formula	symmetry	functional	compression modulus [GPa]
Nb6V5Ni	Immm	SevenNet-0 (machine-learned potential)	192